DFT results

CdZnSnO4 (Imma), neutral Zn vacancy, 28-atom cell; DFT (PBEsol); total spin moment ms of the cell: 1.999 μB; largest on-site spin moment: 0.294 μB
α-LiAlO2 (R-3m), Pb substituting for Al, under +1% of biaxial strain in the (0001) plane ({111} on the underlying cubic axes), 1 in 13; vdW-DF-C09; total spin moment ms of the cell: 1 μB; largest on-site spin moment: 0.249 μB
BLiO2 (I-42d, no. 122), zinc replacing boron, Zn doping level: 12.5%; DFT (PBEsol); total spin moment ms of the cell: 1 μB; largest on-site spin moment: 0.129 μB
rhombohedral graphite (C) (R-3m), neutral C vacancy, under -0.75% of biaxial strain in the (0001) plane, 32-atom cell; DFT (r2SCAN) (remark: doubtful: the moment doesn't fit the electron count, so bands are partly filled on this k-mesh); total spin moment ms of the cell: 0.914 μB; largest on-site spin moment: 0.172 μB
Ga7AlN2P6 (R3m), Zn substituting for Ga (site 2 of 7), 4.76% Zn; revPBE (remark: doubtful); total spin moment ms of the cell: 0.000 μB; largest on-site spin moment: 0.000 μB
Mg4SSe3 (R3m), Sb substituting for Se (site 1 of 3), 1 in 12; PW91 (remark: doubtful: the moment doesn't fit the electron count, so bands are partly filled on this k-mesh); total spin moment ms of the cell: 0.778 μB; largest on-site spin moment: 0.443 μB
CaBa3F4Cl4 (I4mm), neutral Va_Cl (13-fold site), 24-atom cell; r²SCAN+D4; total spin moment ms of the cell: 1 μB; largest on-site spin moment: 0.019 μB
Nb2OC (Imm2), neutral Va_Nb (next to 4 C and 2 O), 36-atom cell; DFT-LDA (remark: doubtful); total spin moment ms of the cell: 0.349 μB; largest on-site spin moment: 0.029 μB